Calculated properties

Crystal & Symmetry & Case & Theory & Surface energy [J m⁻²] \\
\hline
orthorhombic LiCdBi & Pnma & (010)-oriented surface & r2SCAN+D4 & 0.5 \\